Compound	Space group	Case	Method	Result
S$_{5}$SeZn$_{6}$(10$\bar{1}$0)	#157	11.4 Å film	DFT-HSE06	calculated minimum direct energy gap 3.508 eV
AlGeTa$_{6}$	#200	point defect Si$_\text{Al}$, 1 in 4	DFT-r2SCAN	lattice constant a 5.153 Å; average distance from the impurity site to the 12 nearest atoms 2.836 Å; per-atom volume change ΔV/V$_{0}$ -0.557 %